Calculated properties

compound & symmetry & functional & cell volume per atom [Å³/atom] \\
\hline
MgLa$_4$Ag$_2$Zn & C2/m, monoclinic & PBEsol & 27 \\
Nb$_2$Ru$_2$CN & Imma, orthorhombic & PET-OMat-S (machine-learned potential) & 12 \\
LiBa2Sr2Bi3O12 & Fmmm & HSE06 & 15 \\
ZrTi$_2$Pd$_4$Sb$_4$ & I$\bar{4}$2m, tetragonal & r2SCAN & 22 \\